With r2SCAN+rVV10, we obtain for one H2O molecule in InGaZnO4 (amorphous) (transition state at a single cell's bottleneck: centre to nearest atom of the empty glass 1.65 Å, shortest guest–glass separation H···O 1.35 Å) (remark: a learned potential made the glass; bonds of the glass change; for the intact gas, which may also react with the glass; the gas reacts beyond the saddle) a Bader charge of the molecule of -0.05 e, a longest bond length in the molecule of 1.064 Å, a largest displacement of an atom of the glass of 0.94 Å and a strain energy of the glass of 2.07 eV.